{"compound": "β-krypton(II) fluoride", "method": "HSE06+D3", "remark": "doubtful", "effective mass of electrons [m0]": 1.35}